Formula	Case	Method	Remark	Result
isolated neutral Ga–W atom pair	lowest electronic state found, relative to the separated-atom limit	scalar-relativistic PBE0	not checked against measurements; lacks spin-orbit coupling, which matters here	interaction energy (1 Å apart) 170.4 eV; interaction energy (1.1 Å apart) 107.8 eV; interaction energy (1.2 Å apart) 68.74 eV; interaction energy (1.3 Å apart) 44.14 eV; interaction energy (1.4 Å apart) 28.45 eV; interaction energy (1.5 Å apart) 18.28 eV
isolated neutral Br–I atom pair	lowest electronic state found, relative to the separated-atom limit	scalar-relativistic MP2	not checked against measurements	interaction energy (1.3 Å apart) 69.27 eV; interaction energy (1.4 Å apart) 46.20 eV; interaction energy (1.5 Å apart) 30.17 eV; interaction energy (1.6 Å apart) 19.09 eV; interaction energy (1.8 Å apart) 6.356 eV; interaction energy (2 Å apart) 0.684 eV
an isolated pair of neutral Li and Ne atoms	lowest electronic state found, relative to the separate atoms	scalar-relativistic MP2	not checked against measurements	interaction energy (0.05 Å apart) 6308.1 eV; interaction energy (0.07 Å apart) 4060.1 eV; interaction energy (0.1 Å apart) 2458.4 eV; interaction energy (0.125 Å apart) 1746.7 eV; interaction energy (0.15 Å apart) 1291.3 eV; interaction energy (0.2 Å apart) 761.4 eV
isolated neutral K–Co atom pair	lowest electronic state found, relative to the separated-atom limit	scalar-relativistic Hartree-Fock	not checked against measurements	interaction energy (1.1 Å apart) 48.34 eV; interaction energy (1.2 Å apart) 34.01 eV; interaction energy (1.3 Å apart) 23.78 eV; interaction energy (1.4 Å apart) 17.13 eV; interaction energy (1.5 Å apart) 12.63 eV; interaction energy (1.6 Å apart) 9.495 eV
isolated neutral Zr–Pb atom pair	lowest electronic state found, relative to the separated-atom limit	scalar-relativistic r2SCAN	not checked against measurements	interaction energy (0.35 Å apart) 11001.9 eV; interaction energy (0.4 Å apart) 7579.6 eV; interaction energy (0.45 Å apart) 5305.8 eV; interaction energy (0.5 Å apart) 3797.7 eV; interaction energy (0.6 Å apart) 2095.9 eV; interaction energy (0.7 Å apart) 1232.6 eV
isolated neutral Li–Br atom pair	lowest electronic state found, relative to the separated-atom limit	scalar-relativistic PBE0	not checked against measurements	interaction energy (0.35 Å apart) 637.7 eV; interaction energy (0.4 Å apart) 470.3 eV; interaction energy (0.45 Å apart) 350.7 eV; interaction energy (0.5 Å apart) 262.6 eV; interaction energy (0.6 Å apart) 150.9 eV; interaction energy (0.7 Å apart) 91.31 eV
isolated neutral Li–Ar atom pair	lowest electronic state found, relative to the separated-atom limit	scalar-relativistic CCSD(T)	not checked against measurements	interaction energy (0.05 Å apart) 11049.8 eV; interaction energy (0.07 Å apart) 7057.1 eV; interaction energy (0.1 Å apart) 4208.3 eV; interaction energy (0.125 Å apart) 2972.7 eV; interaction energy (0.15 Å apart) 2211.1 eV; interaction energy (0.2 Å apart) 1360.9 eV
an isolated pair of neutral Al and Ru atoms	lowest electronic state found, relative to the separate atoms	scalar-relativistic r2SCAN	not checked against measurements	interaction energy (0.5 Å apart) 1092.3 eV; interaction energy (0.6 Å apart) 618.1 eV; interaction energy (0.7 Å apart) 376.2 eV; interaction energy (0.8 Å apart) 237.1 eV; interaction energy (0.9 Å apart) 150.7 eV; interaction energy (1 Å apart) 94.70 eV
an isolated pair of neutral K and Sc atoms	lowest electronic state found, relative to the separate atoms	scalar-relativistic CCSD(T)	not checked against measurements	interaction energy (1.2 Å apart) 44.88 eV; interaction energy (1.3 Å apart) 31.91 eV; interaction energy (1.4 Å apart) 22.79 eV; interaction energy (1.5 Å apart) 16.30 eV; interaction energy (1.6 Å apart) 11.71 eV; interaction energy (1.8 Å apart) 6.120 eV
isolated neutral Si–Pb atom pair	lowest electronic state found, relative to the separated-atom limit	scalar-relativistic CCSD(T)	not checked against measurements; lacks spin-orbit coupling, which matters here	interaction energy (1 Å apart) 139.1 eV; interaction energy (1.1 Å apart) 89.16 eV; interaction energy (1.2 Å apart) 58.07 eV; interaction energy (1.3 Å apart) 38.07 eV; interaction energy (1.4 Å apart) 24.84 eV; interaction energy (1.5 Å apart) 15.90 eV
isolated neutral N–Ga atom pair	lowest electronic state found, relative to the separated-atom limit	scalar-relativistic r2SCAN	not checked against measurements	interaction energy (1.5 Å apart) -0.502 eV; interaction energy (1.6 Å apart) -1.569 eV
an isolated pair of neutral H and Sb atoms	lowest electronic state found, relative to the separate atoms	scalar-relativistic CCSD(T)	not checked against measurements	interaction energy (0.25 Å apart) 675.3 eV; interaction energy (0.3 Å apart) 456.5 eV; interaction energy (0.35 Å apart) 315.9 eV; interaction energy (0.4 Å apart) 223.7 eV; interaction energy (0.45 Å apart) 162.3 eV; interaction energy (0.5 Å apart) 120.6 eV
isolated neutral Kr–Kr atom pair	lowest electronic state found, relative to the separated-atom limit	scalar-relativistic LDA	the same calculation in r2SCAN missed its lab check on noble gases' repulsion below 80 eV	interaction energy (3.5 Å apart) -0.029 eV; interaction energy (3.75 Å apart) -0.035 eV
isolated neutral Ne–Pb atom pair	lowest electronic state found, relative to the separated-atom limit	scalar-relativistic LDA	not checked against measurements; lacks spin-orbit coupling, which matters here	interaction energy (2.6 Å apart) -0.055 eV; interaction energy (2.8 Å apart) -0.079 eV
an isolated pair of neutral Se and W atoms	lowest electronic state found, relative to the separate atoms	scalar-relativistic MP2	not checked against measurements; lacks spin-orbit coupling, which matters here	interaction energy (1.6 Å apart) 8.164 eV; interaction energy (1.8 Å apart) -0.461 eV
isolated neutral P–Sb atom pair	lowest electronic state found, relative to the separated-atom limit	scalar-relativistic PBE0	not checked against measurements	interaction energy (1.3 Å apart) 36.78 eV; interaction energy (1.4 Å apart) 23.42 eV; interaction energy (1.5 Å apart) 13.96 eV; interaction energy (1.6 Å apart) 7.367 eV; interaction energy (1.8 Å apart) -0.019 eV; interaction energy (2 Å apart) -2.850 eV
an isolated pair of neutral N and Nb atoms	lowest electronic state found, relative to the separate atoms	scalar-relativistic CCSD(T)	not checked against measurements	interaction energy (0.3 Å apart) 2351.6 eV; interaction energy (0.35 Å apart) 1600.0 eV; interaction energy (0.4 Å apart) 1124.7 eV; interaction energy (0.45 Å apart) 815.1 eV; interaction energy (0.5 Å apart) 605.9 eV; interaction energy (0.6 Å apart) 348.5 eV
isolated neutral Mg–Ge atom pair	lowest electronic state found, relative to the separated-atom limit	scalar-relativistic Hartree-Fock	not checked against measurements	interaction energy (0.2 Å apart) 7352.8 eV; interaction energy (0.25 Å apart) 4655.1 eV; interaction energy (0.3 Å apart) 3049.0 eV; interaction energy (0.35 Å apart) 2069.5 eV; interaction energy (0.4 Å apart) 1445.1 eV; interaction energy (0.45 Å apart) 1039.3 eV
an isolated pair of neutral Mg and Re atoms	lowest electronic state found, relative to the separate atoms	scalar-relativistic Hartree-Fock	not checked against measurements; lacks spin-orbit coupling, which matters here	interaction energy (1.5 Å apart) 17.63 eV; interaction energy (1.6 Å apart) 12.87 eV; interaction energy (1.8 Å apart) 7.149 eV; interaction energy (2 Å apart) 4.060 eV; interaction energy (2.2 Å apart) 2.397 eV; interaction energy (2.4 Å apart) 1.478 eV
isolated neutral Al–Sc atom pair	lowest electronic state found, relative to the separated-atom limit	scalar-relativistic ωB97M-V	not checked against measurements	interaction energy (1 Å apart) 75.52 eV; interaction energy (1.1 Å apart) 49.59 eV; interaction energy (1.2 Å apart) 32.13 eV; interaction energy (1.3 Å apart) 21.09 eV; interaction energy (1.4 Å apart) 14.10 eV; interaction energy (1.5 Å apart) 9.623 eV
isolated neutral Ru–Hg atom pair	lowest electronic state found, relative to the separated-atom limit	scalar-relativistic MP2	not checked against measurements	interaction energy (2.6 Å apart) -0.217 eV
isolated neutral N–I atom pair	lowest electronic state found, relative to the separated-atom limit	scalar-relativistic ωB97M-V	not checked against measurements	interaction energy (1.1 Å apart) 42.51 eV; interaction energy (1.2 Å apart) 24.88 eV; interaction energy (1.3 Å apart) 13.77 eV; interaction energy (1.4 Å apart) 6.927 eV; interaction energy (1.5 Å apart) 2.804 eV; interaction energy (1.6 Å apart) 0.398 eV
isolated neutral Ru–Ru atom pair	lowest electronic state found, relative to the separated-atom limit	scalar-relativistic r2SCAN	not checked against measurements	interaction energy (1.3 Å apart) 36.26 eV; interaction energy (1.4 Å apart) 19.37 eV; interaction energy (1.5 Å apart) 9.301 eV; interaction energy (1.6 Å apart) 3.488 eV; interaction energy (1.8 Å apart) -1.249 eV; interaction energy (2 Å apart) -2.641 eV
isolated neutral Nb–Au atom pair	lowest electronic state found, relative to the separated-atom limit	scalar-relativistic CCSD(T)	not checked against measurements	interaction energy (0.35 Å apart) 10854.7 eV; interaction energy (0.8 Å apart) 695.4 eV; interaction energy (0.9 Å apart) 417.7 eV; interaction energy (1 Å apart) 255.7 eV; interaction energy (1.1 Å apart) 159.3 eV; interaction energy (1.2 Å apart) 100.5 eV
an isolated pair of neutral Mg and Tl atoms	lowest electronic state found, relative to the separate atoms	scalar-relativistic Hartree-Fock	not checked against measurements; lacks spin-orbit coupling, which matters here	interaction energy (1.5 Å apart) 17.97 eV; interaction energy (1.6 Å apart) 12.75 eV; interaction energy (1.8 Å apart) 6.647 eV; interaction energy (2 Å apart) 3.636 eV; interaction energy (2.2 Å apart) 1.890 eV; interaction energy (2.4 Å apart) 0.897 eV
isolated neutral Co–Bi atom pair	lowest electronic state found, relative to the separated-atom limit	scalar-relativistic PBE0	not checked against measurements; lacks spin-orbit coupling, which matters here	interaction energy (1 Å apart) 195.1 eV; interaction energy (1.1 Å apart) 125.1 eV; interaction energy (1.2 Å apart) 79.78 eV; interaction energy (1.3 Å apart) 51.43 eV; interaction energy (1.4 Å apart) 33.61 eV; interaction energy (1.5 Å apart) 21.33 eV
an isolated pair of neutral S and Hf atoms	lowest electronic state found, relative to the separate atoms	scalar-relativistic PBE0	not checked against measurements	interaction energy (0.25 Å apart) 10667.9 eV; interaction energy (0.3 Å apart) 6775.7 eV; interaction energy (0.35 Å apart) 4524.6 eV; interaction energy (0.4 Å apart) 3137.4 eV; interaction energy (0.45 Å apart) 2222.4 eV; interaction energy (0.5 Å apart) 1593.1 eV
isolated neutral Na–Au atom pair	lowest electronic state found, relative to the separated-atom limit	scalar-relativistic MP2	not checked against measurements	interaction energy (2 Å apart) -1.032 eV; interaction energy (2.2 Å apart) -2.105 eV
isolated neutral B–Zn atom pair	lowest electronic state found, relative to the separated-atom limit	scalar-relativistic ωB97M-V	not checked against measurements	interaction energy (0.1 Å apart) 10547.6 eV; interaction energy (0.125 Å apart) 7329.9 eV; interaction energy (0.15 Å apart) 5314.9 eV; interaction energy (0.2 Å apart) 3019.4 eV; interaction energy (0.25 Å apart) 1857.7 eV; interaction energy (0.3 Å apart) 1223.9 eV
isolated neutral Se–Xe atom pair	lowest electronic state found, relative to the separated-atom limit	scalar-relativistic MP2	not checked against measurements	interaction energy (1.4 Å apart) 48.37 eV; interaction energy (1.5 Å apart) 32.74 eV; interaction energy (1.6 Å apart) 21.96 eV; interaction energy (1.8 Å apart) 9.573 eV; interaction energy (2 Å apart) 4.029 eV; interaction energy (2.2 Å apart) 1.736 eV
isolated neutral He–Pt atom pair	lowest electronic state found, relative to the separated-atom limit	scalar-relativistic PBE0	not checked against measurements; lacks spin-orbit coupling, which matters here	interaction energy (1.2 Å apart) 4.967 eV; interaction energy (1.3 Å apart) 2.745 eV; interaction energy (1.4 Å apart) 1.535 eV; interaction energy (1.5 Å apart) 0.911 eV; interaction energy (1.6 Å apart) 0.616 eV; interaction energy (1.8 Å apart) 0.466 eV
isolated neutral K–Br atom pair	lowest electronic state found, relative to the separated-atom limit	scalar-relativistic PBE0	not checked against measurements	interaction energy (0.5 Å apart) 1246.0 eV; interaction energy (0.6 Å apart) 703.2 eV; interaction energy (0.7 Å apart) 435.7 eV; interaction energy (0.8 Å apart) 285.5 eV; interaction energy (0.9 Å apart) 191.0 eV; interaction energy (1 Å apart) 128.0 eV